DFT results

At the r²SCAN+D3(BJ) level, the (101) facet of In5Hf4Mg (P4/mmm) (thickness t = 12.2 Å) shows a surface formation energy of 1.70 J m-2.
According to GGA-PBEsol, the (110) surface of Mg2Sc3Cu (P4/mmm) (4.6 Å film) has a surface formation energy of 1.16 J m-2.